When the aqueous conversion of [Zr(OH)₄(H₂O)₂] and C₆H₁₃NO₄ into [Zr(C₆H₁₀NO₄)(OH)(H₂O)₂] with elimination of 3 H₂O (ligand, in any protonation state: bicinate) is calculated with LC-ωPBE-D3(BJ)/SMD//B3LYP-D4 with no outer waters (remark: not checked against measurements, and ωB97M-V/SMD's mean absolute error on binding constants is 9.3 log units), the log10 equilibrium constant (25 °C) is 9.4. When the aqueous-phase ligand exchange between [WO₂(C₂HO₄)(C₂H₂O₄)(OH)(H₂O)] and C₂H₂O₄ yielding [WO₂(C₂HO₄)₂(C₂H₂O₄)(H₂O)] + H₂O (ligand, in any protonation state: oxalate) is calculated with ωB97M-V/C-PCM//B3LYP-D4 with no outer waters (remark: not checked against measurements, and ωB97M-V/SMD's mean absolute error on binding constants is 9.3 log units), the log10 equilibrium constant (25 °C) is -4.6. We ran LC-ωPBE-D3(BJ)/SMD//B3LYP-D4 with no outer waters on the aqueous equilibrium [Ge(OH)4] + C7H6O3 ⇌ [Ge(C7H5O3)(OH)3(H2O)] (ligand, in any protonation state: salicylate) (remark: not checked against measurements, and ωB97M-V/SMD's mean absolute error on binding constants is 9.3 log units) and found that its log10 equilibrium constant (25 °C) is -6.2. When the aqueous conversion of [Ru(OH)₄(H₂O)₂] and C₂H₈O₇P₂ into [Ru(C₂H₅O₇P₂)(OH)(H₂O)₂] with elimination of 3 H₂O (ligand, in any protonation state: 1-hydroxyethane-1,1-diphosphonate) is calculated with PBE0-D3(BJ)/SMD//B3LYP-D4 with no outer waters (remark: not checked against measurements, and ωB97M-V/SMD's mean absolute error on binding constants is 9.3 log units), the log10 equilibrium constant (25 °C) is 18.6. When the aqueous equilibrium [B(H2PO4)(OH)2] + H3PO4 ⇌ [B(H2PO4)2(OH)(H2O)] (ligand, in any protonation state: phosphate) is calculated with ωB97M-V/C-PCM//B3LYP-D4 with no outer waters (remark: not checked against measurements, and ωB97M-V/SMD's mean absolute error on binding constants is 9.3 log units), the log10 equilibrium constant (25 °C) is -1.3. We ran r²SCAN-D4/SMD//B3LYP-D4 with 12 explicit outer waters on the aqueous equilibrium [Ge(C2O4)(OH)3(H2O)]⁻ + C2H2O4 ⇌ [Ge(C2O4)2(OH)(H2O)]⁻ + 2 H2O (ligand, in any protonation state: oxalate) (remark: not checked against measurements, and ωB97M-V/SMD's mean absolute error on binding constants is 2.5 log units) and found that its log10 equilibrium constant (25 °C) is 3.8. We ran PBE0-D3(BJ)/SMD//B3LYP-D4 with no outer waters on the aqueous equilibrium [TaO(OH)₄(H₂O)]⁻ + C₂H₄O₃ ⇌ [Ta(C₂H₂O₃)(OH)₄]⁻ + 2 H₂O (ligand, in any protonation state: glycolate) (remark: not checked against measurements, and ωB97M-V/SMD's mean absolute error on binding constants is 9.3 log units) and found that its log10 equilibrium constant (25 °C) is 11.9. When the ligand-exchange equilibrium [Zr(OH)₂(H₂O)₆]²⁺ + C₃H₆O₃ ⇌ [Zr(C₃H₄O₃)(H₂O)₆]²⁺ + 2 H₂O in water (ligand, in any protonation state: L-lactate) is calculated with r²SCAN-D4/SMD//B3LYP-D4 with no outer waters (remark: not checked against measurements, and ωB97M-V/SMD's mean absolute error on binding constants is 9.3 log units), the log10 equilibrium constant (25 °C) is 5.7.